First-principles data

According to r2SCAN, Pt₂MgGa (P4/mmm) (on the lattice of Pt2AgGa) has a mean distance to the nearest neighbour of 2.708 Å and a mean distance from the Mg site to its 12 nearest neighbours of 2.863 Å.
At the HSE06 level, Mg₂NiO₃ (Immm) (-1.5% uniaxial strain along [100], other dimensions held) shows a mean distance to the nearest neighbour of 2.075 Å, a shortest distance from Mg to its first shell of neighbours of 2.069 Å and a longest distance from Mg to its first shell of neighbours of 2.095 Å.
At the r2SCAN level, WC-type MoN (P6̄m2) (+1.5% shear strain between [1-100] and [11-20]) shows a mean distance to the nearest neighbour of 2.172 Å, a shortest distance from N to its first shell of neighbours of 2.172 Å and a longest distance from N to its first shell of neighbours of 2.186 Å.
At the HSE06 level, InGa3P3Sb (Pm) (+6.75% shear strain between [010] and [100]) shows a mean distance to the nearest neighbour of 2.422 Å, a shortest distance from Ga to its first shell of neighbours of 2.355 Å and a longest distance from Ga to its first shell of neighbours of 2.590 Å.
At the r2SCAN level, CuGeSbTe (R3m) (+3.6% shear strain between [0001] and [11-20]) shows a mean distance to the nearest neighbour of 2.559 Å, a shortest distance from Cu to its first shell of neighbours of 2.532 Å and a longest distance from Cu to its first shell of neighbours of 2.555 Å.
According to PBEsol, Ca₂TaO₃ (C2/m) (on the lattice of Ca2VO3) has a mean distance to the nearest neighbour of 2.253 Å and a mean distance from the Ta site to its 6 nearest neighbours of 2.211 Å.
At the r2SCAN level, MgZr₂Si (P4/mmm) (on the lattice of MgZr2Ga) shows a mean distance to the nearest neighbour of 3.028 Å and a mean distance from the Si site to its 12 nearest neighbours of 3.045 Å.
At the PBEsol level, TaTi₃C₂N₂ (P3m1) (on the lattice of TaMo3C2N2) shows a mean distance to the nearest neighbour of 2.178 Å and a mean distance from the Ti site to its 6 nearest neighbours of 2.171 Å.
According to r2SCAN, Ca2CdTe3 (P-3m1) (on the lattice of Ca2MgTe3) has a mean distance to the nearest neighbour of 3.098 Å and a mean distance from the Cd site to its 6 nearest neighbours of 3.049 Å.
At the PBEsol level, Sr₃SeO₆ (R3̄) (on the lattice of Ba3SeO6) shows a mean distance to the nearest neighbour of 2.080 Å and a mean distance from the Sr site to its first shell of neighbours of 2.799 Å.
According to r2SCAN, Pb2CdSnS4 (R-3m) (on the lattice of Pb2CdSnSe4) has a mean distance to the nearest neighbour of 2.977 Å and a mean distance from the S site to its 6 nearest neighbours of 3.009 Å.
At the r2SCAN level, RhAs (P6₃/mmc) (on the lattice of RhSb) shows a mean distance to the nearest neighbour of 2.690 Å and a mean distance from the As site to its 6 nearest neighbours of 2.690 Å.
According to r2SCAN, AuCuGa₂Se₄ (I4̄) (on the lattice of AuCuIn2Se4) has a mean distance to the nearest neighbour of 2.546 Å and a mean distance from the Ga site to its 4 nearest neighbours of 2.529 Å.
According to r2SCAN, MoW2 (Cmme) (on the lattice of TaW2) has a mean distance to the nearest neighbour of 2.771 Å and a mean distance from the Mo site to its 14 nearest neighbours of 2.961 Å.
At the r2SCAN level, Sr3V2O8 (R-3m) (+3% biaxial strain in the (10-10) plane, other dimensions held) shows a mean distance to the nearest neighbour of 1.906 Å, a shortest distance from V to its first shell of neighbours of 1.702 Å and a longest distance from V to its first shell of neighbours of 1.724 Å.
At the r2SCAN level, rock-salt GaTe (-3% uniaxial strain along [111], other dimensions held) shows a mean distance to the nearest neighbour of 2.901 Å, a shortest distance from Ga to its first shell of neighbours of 2.901 Å and a longest distance from Ga to its first shell of neighbours of 2.901 Å.
At the PBEsol level, MnNiO₂ (Cmmm) (at 8 GPa) (remark: doubtful) shows a mean distance to the nearest neighbour of 2.059 Å, a shortest distance from Ni to its first shell of neighbours of 2.055 Å and a longest distance from Ni to its first shell of neighbours of 2.105 Å.
At the HSE06 level, chalcopyrite CuGaTe₂ (+3% uniaxial strain along [110], other dimensions held) shows a mean distance to the nearest neighbour of 2.624 Å, a shortest distance from Te to its first shell of neighbours of 2.614 Å and a longest distance from Te to its first shell of neighbours of 2.673 Å.
According to r2SCAN, Hf₂Pb (Cmcm) (on the lattice of Ti2Pb) has a mean distance to the nearest neighbour of 2.902 Å and a mean distance from the Hf site to its first shell of neighbours of 3.050 Å.
At the r2SCAN level, Ag2ZnPbSe4 (I-4) (on the lattice of Ag2ZnPbS4) shows a mean distance to the nearest neighbour of 2.421 Å and a mean distance from the Se site to its 4 nearest neighbours of 2.493 Å.
According to PBEsol, WO3 (P-421m) (remark: doubtful) has a mean distance to the nearest neighbour of 1.794 Å, a shortest distance from W to its first shell of neighbours of 1.774 Å and a longest distance from W to its first shell of neighbours of 2.111 Å.
At the r2SCAN level, Mg2CdZnO4 (Cm) (+1% biaxial strain in the (001) plane, other dimensions held) shows a mean distance to the nearest neighbour of 2.005 Å, a shortest distance from Cd to its first shell of neighbours of 2.153 Å and a longest distance from Cd to its first shell of neighbours of 2.192 Å.
At the r²SCAN+rVV10 level, NaSnBr₃ (Cmc2₁) (+1.5% biaxial strain in the (010) plane, other dimensions held) shows a mean distance to the nearest neighbour of 2.868 Å, a shortest distance from Sn to its first shell of neighbours of 2.716 Å and a longest distance from Sn to its first shell of neighbours of 3.298 Å.
According to r2SCAN, B₂PAs (P4̄m2) (+1.5% shear strain between [100] and [001]) has a mean distance to the nearest neighbour of 1.993 Å, a shortest distance from As to its first shell of neighbours of 2.043 Å and a longest distance from As to its first shell of neighbours of 2.062 Å.
At the r2SCAN level, MgNi3S4 (P-43m) (+4.5% shear strain between [001] and [110]) shows a mean distance to the nearest neighbour of 2.260 Å, a shortest distance from Mg to its first shell of neighbours of 2.323 Å and a longest distance from Mg to its first shell of neighbours of 2.587 Å.
According to r2SCAN, ordered CdS₀.₂Te₀.₈ (R3m) (on the lattice of Hg5STe4) has a mean distance to the nearest neighbour of 2.758 Å and a mean distance from the Cd site to its 4 nearest neighbours of 2.796 Å.
At the r2SCAN level, Cu₂ZnPbO₄ (C2/m) (on the lattice of Cu2ZnSnO4) shows a mean distance to the nearest neighbour of 1.871 Å and a mean distance from the Pb site to its 6 nearest neighbours of 2.166 Å.
According to r2SCAN, Ta₈Al (I4/mmm) (+1% biaxial strain in the (001) plane, other dimensions held) has a mean distance to the nearest neighbour of 2.861 Å, a shortest distance from Al to its first shell of neighbours of 2.864 Å and a longest distance from Al to its first shell of neighbours of 2.864 Å.
According to r2SCAN, Ba2SnNbO6 (Fm-3m) (on the lattice of Ba2SnBiO6) has a mean distance to the nearest neighbour of 2.235 Å and a mean distance from the Nb site to its 6 nearest neighbours of 2.009 Å.
According to HSE06, AcCuSeO₆ (P312) (on the lattice of AcCuTeO6) has a mean distance to the nearest neighbour of 1.918 Å and a mean distance from the Se site to its 6 nearest neighbours of 1.808 Å.
At the r2SCAN level, CaIrRuSi2 (I-4m2) (on the lattice of CaIrRuGe2) shows a mean distance to the nearest neighbour of 2.575 Å and a mean distance from the Si site to its 5 nearest neighbours of 2.473 Å.
At the r2SCAN level, NbMn4Cd (F-43m) (on the lattice of NbMn4In) shows a mean distance to the nearest neighbour of 2.742 Å and a mean distance from the Cd site to its 16 nearest neighbours of 3.109 Å.